Within DFT-r2SCAN, Sr10TeSSe8 [Cmmm] is found to have a volume per atom of 31 Å³/atom.

W2S3Te [C2/m] was studied in rev-vdW-DF2, where its volume per atom equals 20 Å³/atom.

Within DFT-r2SCAN, Pt3RhAl4 [Im-3m] is found to have a volume per atom of 14 Å³/atom.

Zn5S2SeTe2 [Cm] was studied in DFT-HSE06, where its volume per atom equals 24 Å³/atom.

BaAs3 [C2/m] was studied in DFT-HSE06, where its volume per atom equals 28 Å³/atom.

HfBi2 [P4/nmm] was studied in PET-MAD-S 1.6 (machine-learned potential), where its volume per atom equals 27 Å³/atom.

Pd3Sn4 [R-3m] was studied in DFT-r2SCAN, where its volume per atom equals 21 Å³/atom.

Within MACE-MPA-0 (machine-learned potential), NiAlP [F-43m] is found to have a volume per atom of 14 Å³/atom.

Al4AsPSb2 [P2/m] was studied in DFT-r2SCAN, where its volume per atom equals 20 Å³/atom.

Within SevenNet-0 (machine-learned potential), ZrNb3Ti2Ge4 [Amm2] is found to have a volume per atom of 17 Å³/atom.

Within DFT-PBEsol, Cu4Pd3In3Sn2 [Cm] is found to have a volume per atom of 18 Å³/atom.

YCu2Ga2 [P4/nmm] was studied in DFT (LDA), where its volume per atom equals 16 Å³/atom.

Within DFT-PBEsol, Ca3CuN2O [P4/mmm] is found to have a volume per atom of 15 Å³/atom.

Ca3Zn2Ge4 [C2/m] was studied in DFT-r2SCAN, where its volume per atom equals 21 Å³/atom.

Nb8Ru [I4/mmm] was studied in DFT-r2SCAN, where its volume per atom equals 17 Å³/atom.

Within DFT-r2SCAN, HfTi3P5 [Cm] is found to have a volume per atom of 17 Å³/atom.